Task: estimate the LAK on r2SCAN geometries result for an O atom (bonded to 3 In and 1 Zn; 2.67 Å from the defect) at an O vacancy (charge 0; the missing O was bonded to 2 In, 1 Ga and 1 Zn; nearest metals In at 2.1 Å, Zn at 2.2 Å, In at 2.3 Å, Ga at 2.4 Å and Zn at 3.3 Å) in amorphous InGaZnO4 (remark: such values missed their lab check; a learned potential made the glass).
Answer: electric quadrupole coupling constant C_Q of the O-17 nucleus -1.43 MHz

Task: estimate the RPBE ΔSCF on r2SCAN+rVV10 geometries result for a surface Co atom (bonded to 7 Si, and to B of the adsorbate; 0.4 Å below the adsorbate-free surface's top heavy atom) beside reacted BF3 (split into BF2 (on Co) and F (on Si)) on pristine CoSi2(111) terminated by a complete Si–Co–Si triple layer (areal coverage of 0.91 per square nanometer) (remark: its lab check passed, but had no case like this; its calibration, in a metal, may not carry over; other products may be lower).
Answer: Co 2p3/2 core-level binding energy relative to EF (calibrated against one experimental peak) 778.63 eV

Task: estimate the harmonic transition-state theory on RPBE//rev-vdW-DF2 result for SiH3* → SiH2* + H* on Ir(111) (remark: no saddle was found on the path).
Answer: decadic logarithm of the forward rate coefficient in s⁻¹ at 200 °C 13.0, decadic logarithm of the forward rate coefficient in s⁻¹ at 300 °C 13.1, decadic logarithm of the forward rate coefficient in s⁻¹ at 400 °C 13.1 and base-10 logarithm of the per-site reverse rate constant in s⁻¹ at 300 °C and unit coverages 5.3

Q: What does r2SCAN meta-GGA give for wurtzite GaN with Ca on 16.7% of the cation sites and Ti on 16.7% of the cation sites ((0001) film at 0% biaxial strain, one quasi-random Ga32Ca8Ti8N48 cell) (remark: not checked against measurements)?
A: The static dielectric constant perpendicular to c at fixed strain is 11.76 and the c-axis static dielectric constant, strain-clamped is 14.10.

Task: estimate the optB88-vdW//rev-vdW-DF2 result for CNH2* → NH2* + C* on the Si-terminated (011) surface of MnP-type RhSi (b < a < c) (remark: the same calculation in rev-vdW-DF2 missed its lab check).
Answer: barrier height from the adsorbed reactant to the transition state 1.39 eV

Q: What does DFT (PBEsol) give for Ru in an interstitial position in monoclinic zirconium(IV) oxide (#14) (lowest-energy state along the hop path) (remark: a rival form or path lies close; not checked against measurements)?
A: The relaxation volume in charge state +4 with the Fermi level at the valence band maximum is 6.5 Å^3 and the relaxation volume in charge state +4 with the Fermi level at the conduction band minimum is 10.3 Å^3.

Task: estimate the optB88-vdW//rev-vdW-DF2 result for the molybdenum (321) surface with adsorbed C6H6 (surface cell area 1.67 nm²) (remark: not checked against measurements; a forced packing, past saturation).
Answer: average adsorption energy per adsorbate at a coverage of 3.0 nm⁻² (negative if bound) -1.52 eV

Q: What does HSE06 on r2SCAN geometries give for an O atom (bonded to 2 In and 1 Ga; 2.92 Å from the defect) at interstitial H (charge -1; as H on metal; nearest metals In at 1.8 Å, Ga at 2.3 Å, Ga at 2.9 Å, In at 3.0 Å and Ga at 3.2 Å) in amorphous In-Ga-O with In:Ga = 1:1 (remark: such values missed their lab check; a learned potential made the glass; usually not the lowest form at this charge)?
A: The electric quadrupole coupling constant C_Q of the O-17 nucleus is 5.15 MHz.

Q: What does harmonic transition-state theory on rev-vdW-DF2 give for the reaction SiCl3OC(CH3)(CHC(CH3)(O))* → SiCl2OC(CH3)(CHC(CH3)(O))* + Cl* on Co/Si-terminated CoSi(100) (remark: this method missed its lab check on barriers; a lower, chelated state may have been missed)?
A: The decadic logarithm of the forward rate coefficient in s⁻¹ at 200 °C is 5.8, the decadic logarithm of the forward rate coefficient in s⁻¹ at 300 °C is 7.0 and the decadic logarithm of the forward rate coefficient in s⁻¹ at 400 °C is 7.9.

Q: What does ωB97M-V/SMD//B3LYP-D4 give for the H2SO4-promoted aqueous-phase hydrolysis of the Si-O linkage in the Si(OSiH3)2F-OSiH3 cluster representing SiO2 (1 M pre-complexed etchant, +3 explicit H2O, associative route, alternative to the lowest route found) (remark: this method missed its lab check)?
A: The maximum Gibbs energy rise from the reactants or any minimum to a later transition state at 25 °C is 76.8 kJ mol⁻¹.

Q: What does PBEsol on HSE06 geometries give for an As vacancy (charge +3; 1.9 Å into the In0.5Ga0.5As from the interface; nearest its centre are H at 1.3 Å, In at 2.5 Å and In at 2.9 Å) in a stack of Al2O3/In0.5Ga0.5As(001) with the substrate ending in a cation plane (remark: atoms' shifts narrowly missed their lab check; one small model of the interface; the alloy is an ordered stand-in; includes a wider rearrangement of the stack; a bond of the stack has broken)?
A: The initial-state ΔBE(As 3d) due to the defect (single atom, higher ΔBE of 2 site types 4.3 Å from defect center) is 0.88 eV, the initial-state Al 2p binding energy shift due to the defect, for a single atom 4.3 Å from the defect centre is 0.49 eV and the initial-state As 3d binding energy shift due to the defect, for a single atom 4.4 Å from the defect centre is 0.58 eV.

Q: What does r2SCAN+rVV10 give for the reaction SiH4(g) + Cl* → H* + SiH3Cl(g) (exchange with a surface group; the two bonds swap partners) at a surface Ge atom next to Si on chlorine-terminated Si(001)-2×1 surface (2.36 nm² surface cell) (remark: not checked against measurements; includes a rearrangement after desorption; other bonds change too)?
A: The ΔE_des of the gaseous product is -0.10 eV.

Q: What does HSE06 on r2SCAN geometries give for an O atom (bonded to 2 In, 1 Ga and 1 Zn; 2.76 Å from the defect) at an O vacancy (charge 0; the missing O was bonded to 2 Ga and 1 Zn; nearest metals Ga at 1.4 Å, Ga at 1.7 Å, Zn at 2.0 Å, Zn at 3.0 Å and In at 3.2 Å) in amorphous multicomponent oxide with In, Ga and Zn cations in a mole ratio of 2:1:2 (remark: such values missed their lab check; a learned potential made the glass)?
A: The electric quadrupole coupling constant C_Q of the O-17 nucleus is -2.79 MHz.

Task: estimate the HSE06 on r2SCAN geometries result for an In atom (bonded to 5 O and 1 H; to 6 O without the defect; 2.17 Å from the defect) at an O vacancy holding one H (charge +1; as H on metal; the missing O was bonded to 2 In, 1 Ga and 1 Zn; nearest metals Ga at 1.9 Å, In at 2.4 Å, In at 2.5 Å, Zn at 2.6 Å and In at 3.4 Å) in amorphous multicomponent oxide with In, Ga and Zn cations in a mole ratio of 3:1:1 (remark: such values missed their lab check, which had only other elements; a learned potential made the glass).
Answer: quadrupole coupling constant C_Q of ¹¹⁵In 226 MHz

Task: estimate the r2SCAN+rVV10 result for wurtzite GaN with Mg on 16.7% of the cation sites and Nb on 8.33% of the cation sites (stress-free, one quasi-random Ga36Mg8Nb4N48 cell) (remark: the same calculation in HSE06 missed its lab check).
Answer: calculated energy band gap (counting any defect levels) 1.90 eV

Q: What does r2SCAN meta-GGA give for the 96 O atoms in amorphous multicomponent oxide with In, Ga and Zn cations in a mole ratio of 3:1:2 (quenched structure 1, no defects) (remark: not checked against measurements; a learned potential made the glass)?
A: The average initial-state O 1s binding energy shift of the 3 atoms bonded to 2 Ga and 1 Zn, relative to the average over all O atoms is 0.15 eV, the average initial-state O 1s binding energy shift of the 10 atoms bonded to 2 In and 1 Ga, relative to the average over all O atoms is -0.17 eV, the site-averaged initial-state O 1s core-electron binding energy (CEBE) shift in the 2 In + 1 Ga + 1 Zn coordination environment (6 sites, zero at the mean of all O) is 0.16 eV, the average initial-state O 1s binding energy shift of the 6 atoms bonded to 2 In and 1 Zn, relative to the average over all O atoms is -0.45 eV, the average initial-state O 1s binding energy shift of the 8 atoms bonded to 2 In and 2 Zn, relative to the average over all O atoms is 0.09 eV and the mean initial-state O 1s BE shift of the 5 atoms with 3 In nearest neighbors (vs. the overall O mean) is -0.19 eV.

Q: What does ωB97M-V/SMD//B3LYP-D4 with 12 explicit outer waters plus a DLPNO-CCSD(T) correction found without them give for the aqueous equilibrium [TaO(OH)3(H2O)2] + HSO3⁻ + H⁺ ⇌ [Ta(SO3)(OH)3(H2O)] + 2 H2O (ligand, in any protonation state: sulfite) (remark: not checked against measurements, and ωB97M-V/SMD's mean absolute error on binding constants is 1.8 log units)?
A: The log10(Keq) at T = 25 °C is 3.7.

Task: estimate the r2SCAN+rVV10 result for the etch step (*Si)3Si(CH3) + HCl(g) → (*Si)2SiCl(CH3) + *SiH (HCl breaking the Si-Si back bond) on silicon (111) with a full monolayer of CH3, one on each top-layer atom (1.15 nm² surface cell) (remark: its k-points omit Γ, so the gap may be too wide).
Answer: slab HOMO energy vs. vacuum before the reaction step -4.10 eV and slab LUMO energy vs. vacuum before the reaction step -2.71 eV

Task: estimate the r2SCAN+rVV10 result for the etch step (*O)2HfF2 + HF(g) → (*O)HfF3 + *OH (HF breaking the Hf-O back bond; once the site has reacted with 1 HF; Hf in place of the reacting Si atom; the site also has a dative bond to *OH) on hydroxylated (101) face of α-cristobalite (SiO2) bearing 4.9 Q³ silanols per nm² (1.63 nm² surface cell) (remark: not checked against measurements; other bonds change too).
Answer: ΔE_rxn (separated reactants → product, best site found) -0.71 eV

Q: What does CCSD(T)//ωB97X-D3(BJ) give for the electron-induced dipolar dissociation of gaseous ReO2Cl2 into O⁻ and ReOCl2⁺ (remark: not checked against measurements; some of this molecule's thresholds have a large triples correction; a ground state's spin is unsure)?
A: The thermodynamic energy threshold E_thr at 0 K is 13.36 eV.

Q: What does transition-state theory on r2SCAN+rVV10 give for the reaction O-H* + HfCp(NMe2)3 → O-Hf(C5H5)(NMe2)2* + HNMe2 (HfCp(NMe2)3 = (cyclopentadienyl)tris(dimethylamido)hafnium) at a full inhibitor layer of acetylacetone (enol) (bound by Hacac + OH* → C5H7O2* + H2O; 3.3 per nm²), less one molecule per cell, on amorphous HfO2 with 6.7 OH per nm² (1.19 nm² cell, gas at 10 Pa) (remark: not checked against measurements; a surface atom is drawn up, over an unknown barrier; an unconfirmed saddle; one patch of a glass that a learned potential made; with estimated vibrations)?
A: The log10 of the net rate per site in s⁻¹ at 150 °C, ignoring competing reactions is -14.7, the log10 of the net rate per site in s⁻¹ at 250 °C, ignoring competing reactions is -12.8 and the log10 of the net rate per site in s⁻¹ at 350 °C, ignoring competing reactions is -11.5.

Q: What does r2SCAN meta-GGA give for the polar Pca2₁ phase of HfO2 with 6.25 cat.% Mg and compensating vacancies on 3.12% of O sites (stress-free, one Hf30Mg2O62 SQS, monodomain, 1 = long axis, 3 = polarization direction with fluorite as the nonpolar reference) (remark: not checked against measurements)?
A: The elastic constant C44 is 81 GPa, the elastic constant C55 is 80 GPa and the elastic constant C66 is 109 GPa.

Q: What does r2SCAN+rVV10 give for a 2-atom Ti cluster on bare NiSi(010), in the setting Pnma, whose b is the shortest axis (minimum-energy geometry found, adsorbate–surface reaction allowed) (remark: may include a change of the surface itself; it reacts with the surface, and a lower structure may well be missing; the thin slab distorts; the surface is metastable, as it has a lower form)?
A: The shortest Ti-Ti internuclear distance in the cluster is 3.20 angstrom, the distance to the nearest surface Si atom is 2.47 angstrom, the qB(cluster) is 2.48 e, the net spin magnetisation of the cluster by Hirshfeld partitioning is 1.5 Bohr magnetons and the cluster–substrate binding energy excluding the relaxation of the detached cluster (positive = bound) is 10.12 eV.

Q: What does r2SCAN on r2SCAN+rVV10 geometries give for a C atom (bonded to 3 H and C; one of 3 alike) of intact adsorbed GaEt3 on amorphous Si3N4 surface with 4.3 NH2 and 4.3 NH groups per nm² (areal coverage of 0.86 per square nanometer) (remark: one small patch, and a learned potential made the glass; the surface is metastable, as it has a lower form)?
A: The initial-state Bader charge of C (no core hole) is 0.01 e, the Bader charge on core-ionised C, counting the hole's positive charge is -1.09 e, the number of electrons gained by the adsorbate on core-hole formation from Bader analysis, which overestimates the charge transfer is 0.07 and the range of initial-state C 1s core-level shifts among like atoms (max − min) is 0.11 eV.